DFT results

dimerized Si(100) (2×1) with a monolayer of Cl, one on each dimer atom, surface Si atom (bonded to Cl and 2 Si, and to O of the adsorbate; 1.9 Å below the adsorbate-free surface's top heavy atom) beside reacted MeCHO (inserted into a surface Si-Si bond), areal coverage of 0.85 per square nanometer / HSE06 ΔSCF on r²SCAN+rVV10 geometries (remark: other products may be lower) / Si 2p3/2 BE (vs. E$_{vac}$ of the adsorbate-free surface, one-point calibration to experiment): 106.55 eV / Si 2p3/2 relative binding energy (substrate line set to zero): 1.48 eV